Simulation summary

1. Y2NiZnSi2 [Pmm2], pressurized to 7.5 GPa: DFT (PBEsol) (remark: doubtful: it relaxed to a cell whose proportions differ from the given one's by over 8%) lowest optical phonon at the zone centre (negative if imaginary) 126.5 cm⁻¹
2. phi-AgIn2 [I4/mcm], ε_biax = -1% in the (001) plane: DFT (PBEsol) lowest optical phonon at the zone centre (negative if imaginary) 52.56 cm⁻¹
3. Mn2Co3Al [Cmmm]: HSEsol (remark: doubtful) lowest optical phonon at the zone centre (negative if imaginary) 53.01 cm⁻¹
4. herzenbergite (SnS), ε_biax = +3% in the (001) plane: DFT-LDA lowest optical phonon at the zone centre (negative if imaginary) 36.23 cm⁻¹
5. FeScF6 [R-3]: r2SCAN meta-GGA lowest optical phonon at the zone centre (negative if imaginary) 91.74 cm⁻¹
6. Na2CuAg3Cl6 [C2], ε_biax = -2.4% in the (100) plane: DFT (PBEsol) lowest optical phonon at the zone centre (negative if imaginary) 19.18 cm⁻¹
7. Ge2ZnS2Te [P3m1]: r2SCAN meta-GGA (remark: doubtful: it relaxed to a cell whose proportions differ from the given one's by over 8%) lowest optical phonon at the zone centre (negative if imaginary) 21.12 cm⁻¹
8. Hf2TaSe3Te3 [P3m1], ε_biax = -3% in the (0001) plane: r²SCAN+D3(BJ) lowest optical phonon at the zone centre (negative if imaginary) 18.28 cm⁻¹
9. Sr4GeTeI2 [P2/m], +3% uniaxial strain along [100], other dimensions held: r2SCAN meta-GGA lowest optical phonon at the zone centre (negative if imaginary) 22.06 cm⁻¹
10. Cd2SiTe4 [I-42m]: DFT (PBEsol) lowest optical phonon at the zone centre (negative if imaginary) 43.07 cm⁻¹, mean electronic relative permittivity 8.786, long-wavelength refractive index (mean over directions) 2.964, birefringence (extraordinary less ordinary index) -0.023
11. SnGe4Si [P3m1]: PET-OMAD-S (machine-learned potential) lowest optical phonon at the zone centre (negative if imaginary) 40.40 cm⁻¹, mean lattice thermal conductivity at 300 K 15.19 W/(m K), lattice thermal conductivity across the c axis at 300 K 17.41 W/(m K), lattice thermal conductivity along the c axis at 300 K 10.77 W/(m K), mean lattice thermal conductivity at 300 K with a single isotope of each element 16.30 W/(m K)
12. Ag6AsPS8 [Pm], [100] axis strained uniaxially by -0.8%: DFT (PBEsol) lowest optical phonon at the zone centre (negative if imaginary) 27.07 cm⁻¹
13. C16 Zr2Ni [I4/mcm]: HSE12s lowest optical phonon at the zone centre (negative if imaginary) 127.4 cm⁻¹
14. HfCuP [P-6m2]: MACE-MPA-0 (machine-learned potential) lowest optical phonon at the zone centre (negative if imaginary) 55.38 cm⁻¹
15. SrAgSi3 [I4mm]: DFT (PBEsol) lowest optical phonon at the zone centre (negative if imaginary) 104.2 cm⁻¹
16. chalcopyrite CdGeP2, ε_biax = -0.5% in the (001) plane: r2SCAN meta-GGA lowest optical phonon at the zone centre (negative if imaginary) 64.48 cm⁻¹
17. Mo3B4 [Immm], in the Ta3B4 lattice: PET-OMat-S (machine-learned potential) lowest optical phonon at the zone centre (negative if imaginary) 73.83 cm⁻¹
18. In5N2AsSb2 [R3m]: r2SCAN meta-GGA lowest optical phonon at the zone centre (negative if imaginary) 22.67 cm⁻¹
19. Pt2AuZn3 [P4/mmm]: MACE-MPA-0 (machine-learned potential) lowest optical phonon at the zone centre (negative if imaginary) 43.87 cm⁻¹
20. Sr2RuGa [R3m], at 3 GPa: r2SCAN meta-GGA lowest optical phonon at the zone centre (negative if imaginary) 78.28 cm⁻¹
21. HgZn5S4Te2 [Cm]: r2SCAN meta-GGA lowest optical phonon at the zone centre (negative if imaginary) 34.13 cm⁻¹
22. B3 ZnO, [001] axis strained uniaxially by -1.2%: DFT-LDA lowest optical phonon at the zone centre (negative if imaginary) 402.4 cm⁻¹
23. Sc2NiPd [P4/mmm]: DFT (PBEsol) lowest optical phonon at the zone centre (negative if imaginary) 111.0 cm⁻¹
24. Ta2V3C2N3 [P-6m2]: MACE-MPA-0 (machine-learned potential) lowest optical phonon at the zone centre (negative if imaginary) 53.78 cm⁻¹